Simulation summary

Within PET-MAD-S 1.6 (machine-learned potential), Mg3RuPd2InPb2 (Amm2, orthorhombic) is found to have a lowest optical phonon at the zone centre (negative if imaginary) of 60.89 cm⁻¹.
Within PBEsol, chalcopyrite MgSiN2 (I-42d, tetragonal) ((001)-plane biaxial strain: +1.2%) is found to have a lowest optical phonon at the zone centre (negative if imaginary) of 278.7 cm⁻¹, a mean electronic relative permittivity of 4.505, a long-wavelength refractive index (mean over directions) of 2.122 and a birefringence (extraordinary less ordinary index) of 0.081.
AuTePSe (R3m, rhombohedral) was studied in PET-MAD-S 1.6 (machine-learned potential), where its lowest optical phonon at the zone centre (negative if imaginary) equals -143.5 cm⁻¹.
Zn4Hg2S5Se (P3m1, trigonal) was studied in Stillinger-Weber (force field), where its lowest optical phonon at the zone centre (negative if imaginary) equals 31.69 cm⁻¹.
NaO2Br (C2/c, monoclinic) was studied in MACE-MPA-0 (machine-learned potential), where its lowest optical phonon at the zone centre (negative if imaginary) equals 59.99 cm⁻¹.
HfIr8 (I4/mmm, tetragonal) was studied in MACE-MPA-0 (machine-learned potential), where its lowest optical phonon at the zone centre (negative if imaginary) equals 91.52 cm⁻¹.
YTiPd6 (Pmm2) was studied in PBEsol, where its lowest optical phonon at the zone centre (negative if imaginary) equals 79.51 cm⁻¹.
Cu2HfTe3 (Imm2) was studied in PET-OMat-S (machine-learned potential), where its lowest optical phonon at the zone centre (negative if imaginary) equals 27.36 cm⁻¹.